DFT results

## Sn3PbSe3S (space group P4/mmm)
vdW-DF2 results
remark: doubtful: the cell and its end members may not have kept one structure
energy of mixing from Sn3PbSe4 and Sn3PbS4 in the Pm-3m structure: 8.660 meV/atom